Task: estimate the HSE06 result for K2Li2SnTe4 (Fmm2, #42) (+3.6% biaxial strain in the (001) plane, other dimensions held).
Answer: computed band gap Eg 1.86 eV